transition-state theory on rev-vdW-DF2//r²SCAN+rVV10 gives H2O adsorbed on a full inhibitor layer of 3-hexyne (bound by hexyne + H* → C6H11*; 3.0 per nm²) on hydroxylated monoclinic ZrO2(-111) facet bearing 4.5 bridging OH groups per square nanometer (1.33 nm² cell, gas at 10 Pa) (remark: r2SCAN+rVV10 missed its lab check on layers' densities and losses) a log10 of the fractional coverage of physisorbed or chemisorbed intact molecules in equilibrium with the gas at 250 °C, not counting reactions of -2.4.
transition-state theory with Eckart tunneling on ωB97M-V//ωB97X-D3(BJ) predicts that the reaction of SiCl(CH3)3 with N2H4 to form Si(CH3)3(NHNH2) and HCl in the gas phase (remark: this method missed its lab check on rates) has a decadic logarithm of the reaction rate constant in cm³ per molecule per second at 100 °C in the high-pressure limit of -24.9, a decadic logarithm of the reaction rate constant in cm³ per molecule per second at 200 °C in the high-pressure limit of -22.7, a decadic logarithm of the reaction rate constant in cm³ per molecule per second at 300 °C in the high-pressure limit of -21.3 and a decadic logarithm of the reaction rate constant in cm³ per molecule per second at 400 °C in the high-pressure limit of -20.3.
HSE06 on r²SCAN geometries gives an In atom (bonded to 6 O at 2.10 to 2.29 Å) in amorphous In-Zn oxide (In:Zn = 1:3) (defect-free, quenched sample 1) (remark: such values missed their lab check, which had only other elements; a learned potential made the glass) a quadrupole coupling constant C_Q of ¹¹⁵In of -243 MHz.
transition-state theory on HSE06-D3(BJ)//r²SCAN+rVV10 with a ωB97M-V cluster correction gives the etch step (*N)SiF3 + HCl(g) → *NH + SiClF3(g) (HCl breaking the last Si-N back bond; once the site has reacted with 2 HF) on β-Si3N4(0001) with 6.0 OH and 6.0 NH per nm² (1.50 nm² cell) (remark: r2SCAN+rVV10 missed its lab check on barriers; the reference surface relaxed to a lower form; the surface is metastable, as it has a lower form) a log base 10 of the number of barrier crossings per second per open site from the gas at 25 °C and 1 Torr of -10.6, a log base 10 of the number of barrier crossings per second per open site from the gas at 250 °C and 1 Torr of -5.1, a log base 10 of the number of barrier crossings per second per open site from the gas at 600 °C and 1 Torr of -2.1, a log10 of the rate constant in s⁻¹ for passage from the adsorbed state through the TS at 25 °C of -7.3, a log10 of the rate constant in s⁻¹ for passage from the adsorbed state through the TS at 250 °C of 1.0 and a log10 of the rate constant in s⁻¹ for passage from the adsorbed state through the TS at 600 °C of 5.5.